Ta$_2$O$_5$ (C2/m), (100) biaxial strain, ε = -1% by DFT-r2SCAN => longest Ta bond length in the first coordination shell 2.095 Å, ε$_{zz}$ (z normal to the (100) plane) 0.540 %
TaPd$_2$ (Immm), uniaxially strained by -1.5% along [001] by DFT-r2SCAN => longest Ta bond length in the first coordination shell 2.872 Å, average transverse strain 0.465 %